{"compound": "FeBi2F8", "space_group": "C2/m", "system": "neutral Bi_i defect, supercell of 33 atoms", "method": "r2SCAN", "net spin moment of the cell [μB]": 13, "largest spin moment on one atom [μB]": 3.615}
{"compound": "(100) In8Al surface", "space_group": "I4/mmm", "system": "20.3 Å thin film", "method": "LDA", "remark": "doubtful: it includes the strain energy of another functional's geometry", "surface energy [J/m²]": 0.6}
{"compound": "AuIn", "space_group": "Cmcm", "method": "r2SCAN", "volume [Å³ per atom]": 21}
{"compound": "OsCl4", "space_group": "Cmmm", "system": "neutral Va_Cl defect (1-fold site), Os-rich environment, 30 atoms per supercell", "method": "r2SCAN+D3(BJ)-ATM", "defect formation energy [eV]": 1.5}
{"compound": "ScPt5P", "space_group": "P4/mmm", "system": "neutral Va_Sc defect, supercell of 28 atoms", "method": "r2SCAN", "mean outward shift of the defect site's first shell of neighbours [Å]": -0.034, "largest shift of a host atom [Å]": 0.050}
{"compound": "(110) GeTe2 surface", "space_group": "I-42d", "system": "8.3 Å thin film", "method": "SCAN", "ionization potential [eV]": 4.4}
{"compound": "BaSrZnAs2", "space_group": "Cmc21", "system": "neutral As vacancy (6-fold site), 30-atom cell, from the pure elements", "method": "r2SCAN+D4", "remark": "doubtful: it includes the strain energy of another functional's geometry", "defect formation energy [eV]": 3.4}
{"compound": "Y3AgIn3Ge2", "space_group": "P31m", "system": "neutral Va_In defect, supercell of 27 atoms", "method": "HSE06", "density of states within about 0.4 eV of the Fermi level [states/eV per atom]": 0.404}